Calculated properties

With G0W0@ωB97X-D3(BJ)//ωB97X-D3(BJ), we obtain for gaseous GaH2(OiPr) (name: dihydrido(isopropoxo)gallium) (remark: not checked against measurements) a binding energy of the occupied level numbered 14 from the HOMO, degenerate sets counted once of 24.3 eV, a binding energy of the occupied level numbered 15 from the HOMO, degenerate sets counted once of 26.5 eV and a binding energy of the occupied level numbered 16 from the HOMO, degenerate sets counted once of 30.2 eV.

With PBEsol with a finer k-mesh on r2SCAN+rVV10 geometries, we obtain for WZ Al0.86Sc0.14N(0001) between (0001)-oriented titanium plates with no voltage across them (8 cation planes thick, ordered alloy with zigzag chains of the rarer cation, hcp Ti strained to fit the film, single domain) (remark: the same calculation in r2SCAN+rVV10 missed its lab check; an interface reacted; includes any change in the interface's bonding) a switching-induced shift of the electron injection barrier (P away from minus toward the electrode) of -1.00 eV.

With rev-vdW-DF2, we obtain for an ordered monolayer of the carboxylic acid C7H5F9O2 (R-COOH → RCOO* + ½ H2, R = 1H,1H,2H,2H-perfluorohexyl) on pristine Ru(0001) (2.27 molecules per nm², 1 per cell) (remark: this kind of calculation missed its lab check; such changes were mostly too negative) a work function shift ΔΦ on coating of -0.74 eV.

Calculations on an N atom (bonded to 2 C and Zr, and to Mg of the surface; N-C 1.46 Å, N-Zr 2.09 Å, N-surface Mg 2.45 Å) of intact adsorbed Zr(NMe2)4 on bare, unpassivated (100) MgO (coverage 0.71 per nm²) with r2SCAN ΔSCF on r2SCAN+rVV10 geometries (remark: its lab check passed, but had no case like this) yield a N 1s BE (vs. E_vac of the adsorbate-free surface, one-point calibration to experiment) of 402.70 eV.

Calculations on the gas-phase reaction ScBr3 + PH3 → Sc(PH2)Br2 + HBr with ωB97X-D3(BJ) yield a new Sc–P bond length in the first product of 2.48 Å, a Mayer bond order between the newly bonded Sc and P atoms in the first product of 1.09, a partial atomic charge (Hirshfeld) on Sc in product 1 of 0.58 e, a d(H–Br) of the new bond in the second product of 1.42 Å and a Mayer bond index for the H-Br bond formed in the second product of 0.99.

Calculations on an In atom (neighbours O at 2.09, 2.14, 2.14, 2.19, 2.30 and 2.49 Å; nearest metal Ga at 3.25 Å; 2.03 Å from the defect) at an O vacancy (charge +2; the missing O was bonded to 2 In and 1 Ga; nearest metals In at 2.0 Å, In at 2.1 Å, Ga at 2.4 Å, In at 2.9 Å and Ga at 3.4 Å) in amorphous indium-gallium oxide (2:1 In:Ga) with HSE06 on r2SCAN geometries (remark: such values missed their lab check, which had only other elements; a learned potential made the glass; includes a lasting rearrangement of the glass) yield a ¹¹⁵In NQCC (C_Q) of -249 MHz and a η (EFG) of 0.71.

Calculations on an O atom (in C4O4W; bonded to C, and to Co of the surface) of the adsorbed product of the step W(CO)5* → W(CO)4* + CO* (earlier: W(CO)6 dissociates at its bond to CO) on pristine Co(0001) (coverage 1.19 per nm²) with PBEsol ΔSCF on r2SCAN+rVV10 geometries (remark: its lab check passed, but had no case like this; the product may have lower forms) yield an E_B(O 1s) (E_F = 0, calibrated to one experimental line) of 531.13 eV.

Calculations on a single Co adatom on Cu(100) with Ru in a quarter of its top layer with r2SCAN+rVV10 (remark: not checked against measurements; the slab's magnetism may be an artefact; the added element's arrangement is assumed) yield an activation energy for adatom exchange with a surface atom of 0.829 eV.

Calculations on an amorphous multicomponent oxide with In, Ga and Zn cations in a mole ratio of 2:3:1 (defect-free) with HSE06 ΔSCF on r2SCAN geometries (remark: such values missed their lab check; a learned potential made the glass) yield a change in the average O 1s minus Ga 2p core-level binding-energy separation with respect to crystalline β-Ga2O3, mean over 8 quenched samples of -0.24 eV, a Δ⟨E_B(O 1s) − E_B(Ga 2p)⟩ relative to crystalline β-Ga2O3, minimum of 8 quenched samples of -0.36 eV, a sample-minus-crystalline β-Ga2O3 shift in the mean O 1s − Ga 2p binding-energy difference, max over 8 quenched samples of -0.14 eV, a 1σ variation of the shift in mean ΔBE(O 1s − Ga 2p) across 8 quenched models of 0.07 eV, a Δ(mean ΔBE O 1s − In 3d) vs crystalline In2O3, mean of 8 quenched samples of 0.17 eV and a shift of the mean BE(O 1s) − BE(In 3d) versus crystalline In2O3, minimum over 8 quenched samples of 0.04 eV.

Calculations on an O atom (bonded to 2 Ga and 1 Zn; 3.89 Å from the defect) at interstitial H (charge +1; as a hydroxyl; nearest metals Ga at 2.4 Å, Ga at 2.6 Å, Zn at 2.6 Å, Ga at 2.6 Å and Zn at 3.2 Å) in amorphous Ga-Zn oxide (Ga:Zn = 2:1) with r2SCAN meta-GGA (remark: not checked against measurements; a learned potential made the glass; without the cell's charged background, about 0.2 eV higher per unit of positive charge; with the core hole its sign may differ) yield an O 1s binding energy shift without final-state effects, relative to the O average in the defect-free film of -0.33 eV and a ΔE_B(O 1s, initial state) with respect to the same site in the defect-free cell of -0.01 eV.

With ωB97M-V//ωB97X-D3(BJ), we obtain for the gas-phase dissociative ionization e⁻ + BCl2(iPr-amd) → BCl(iPr-amd) + Cl⁺ + 2 e⁻ (iPr-amd: N,N'-diisopropylacetamidinato) (remark: not checked against measurements) a 0 K thermochemical threshold energy of 17.51 eV.

Calculations on Be on Ga's site next to Ca on Ga's site in beta-Ga2O3 (C2/m) (charge 0, at a 6-fold site of Ga and a 4-fold site of Ga, C1 symmetry, atom: the defect's Be, with 4 O as neighbours) with r2SCAN meta-GGA yield an on-site force constant along the stiffest axis (all other atoms fixed) of 21.3 eV/Å², a self-force constant along the middle principal axis with the rest of the lattice frozen of 18.6 eV/Å² and a lowest eigenvalue of the single-atom Hessian (all other atoms frozen) of 7.03 eV/Å².

With harmonic transition-state theory on RPBE//rev-vdW-DF2, we obtain for the reaction HCOOH* → COOH* + H* on Ir(211) precovered with 12.8 F per nm² (1.09 nm² cell) (remark: the layer rearranges into a higher form than its reference, and a lower one may exist; any barrier to entering the layer is left out) a log10 of the reactive uptake coefficient at 300 °C, excluding site blocking by the layer of -18.2.

With DD-r2SCAN, we obtain for the Ti_{Si}–H_{i} center in beta-Si3N4 (in its lowest form at each charge) (remark: not checked against measurements) a relaxation volume ΔV_rel of the 0 charge state of 10.4 Å³.

Calculations on the point defect Cu_{i} in Si2CN4 (Aea2, No. 41) with HSE06 hybrid DFT (remark: a lower state may be missing; less sure for a partly filled d or f shell; the carriers may be the host's own; a charge may not be stable; the host's gap may be too narrow; this method missed its lab check) yield an ε(-1/-2) − E_v of 4.52 eV, an E_c − ε(-1/-2) of 1.26 eV, an ε(-2/-3) − E_v of 4.85 eV and an E_c − ε(-2/-3) of 0.94 eV.

Calculations on the point defect K_{Si} in zircon-type HfSiO4 with r2SCAN meta-GGA yield a d_min(K–O), q = -3 of 2.20 Å and a displacement of K from the lattice site in charge state -3 of 0.94 Å.